Computed values

1. ordered CdS0.5Te0.5 in Pmn21, no. 31: r2SCAN+rVV10 (remark: without LO-TO splitting) top zone-centre optical mode 273 cm⁻¹
2. AgAlTe2 in P3m1, no. 156: PBEsol (remark: without LO-TO splitting) top zone-centre optical mode 288 cm⁻¹
3. Ga2Al2BN5 in Imm2, no. 44: MACE-MPA-0 (machine-learned potential) (remark: without LO-TO splitting) top zone-centre optical mode 945 cm⁻¹
4. Y2Se2Te in Immm: LDA (remark: without LO-TO splitting) top zone-centre optical mode 208 cm⁻¹
5. ordered PbS0.25Se0.75 in R-3m, no. 166: PET-MAD-S 1.6 (machine-learned potential) (remark: without LO-TO splitting) top zone-centre optical mode 213 cm⁻¹
6. Rh2In3 in P-3m1, at 16 GPa: r2SCAN (remark: without LO-TO splitting) top zone-centre optical mode 241 cm⁻¹
7. MgPd5 in Cmmm, no. 65, biaxial ε_∥ = +1.2%, (001) plane: r2SCAN (remark: without LO-TO splitting) top zone-centre optical mode 256 cm⁻¹
8. SnV2O6 in C2/c, no. 15: PBEsol (remark: without LO-TO splitting) top zone-centre optical mode 884 cm⁻¹
9. RuPt in P4/mmm, no. 123, +3.6% shear deformation between [100] and [001]: HSE06 (remark: without LO-TO splitting) top zone-centre optical mode 217 cm⁻¹
10. CsLaS2 in R-3m, on the lattice of CsErS2: PBEsol (remark: without LO-TO splitting) top zone-centre optical mode 277 cm⁻¹
11. AgAuCl4 in C2/c, no. 15, biaxial ε_∥ = +1%, (001) plane: HSE06+D3(BJ) (remark: without LO-TO splitting) top zone-centre optical mode 365 cm⁻¹
12. Ta3AlC2 in P63/mmc, no. 194, under uniaxial strain of +1.5% in the [0001] direction: PBEsol (remark: without LO-TO splitting) top zone-centre optical mode 702 cm⁻¹
13. ordered Ba0.5Ca0.5Ga2O4 in Imm2, no. 44, pressure: 5 GPa: PBEsol (remark: without LO-TO splitting) top zone-centre optical mode 776 cm⁻¹
14. CdSnSe2 in P4/mmm, no. 123, in the PbSnSe2 lattice: HSE06 (remark: without LO-TO splitting) top zone-centre optical mode 92 cm⁻¹
15. CuSi2P3 in Imm2, no. 44, pressure: 3 GPa: r2SCAN (remark: without LO-TO splitting) top zone-centre optical mode 546 cm⁻¹
16. Ba5Ta4O15 in P-3m1, no. 164, biaxial ε_∥ = +2%, (0001) plane: PBEsol (remark: without LO-TO splitting) top zone-centre optical mode 833 cm⁻¹
17. Ba2SrIn2O6 in C2/m, no. 12: r2SCAN (remark: without LO-TO splitting) top zone-centre optical mode 668 cm⁻¹
18. A15 V3Ga, biaxial ε_∥ = -1.5%, (001) plane: HSE06 (remark: without LO-TO splitting) top zone-centre optical mode 278 cm⁻¹
19. BaEu4Y in P4/mmm, no. 123: HSE06 (remark: doubtful: it relaxed to a cell whose proportions differ from the given one's by over 8%; without LO-TO splitting) top zone-centre optical mode 115 cm⁻¹
20. BaSiF6 in R-3, no. 148: r2SCAN (remark: without LO-TO splitting) top zone-centre optical mode 742 cm⁻¹
21. L10 VIr, biaxial ε_∥ = -0.5%, (100) plane: MACE-MPA-0 (machine-learned potential) (remark: without LO-TO splitting) top zone-centre optical mode 225 cm⁻¹
22. SiTe2 in Ibam, no. 72, biaxial ε_∥ = +0.75%, (001) plane: rVV10 (remark: without LO-TO splitting) top zone-centre optical mode 381 cm⁻¹
23. Cu2SiSe3 in Imm2, at 1 GPa: PET-OMat-S (machine-learned potential) (remark: without LO-TO splitting) top zone-centre optical mode 413 cm⁻¹
24. In3SbSe2 in I4/mmm, no. 139, under uniaxial strain of +2.4% in the [110] direction: MACE-MPA-0 (machine-learned potential) (remark: without LO-TO splitting) top zone-centre optical mode 129 cm⁻¹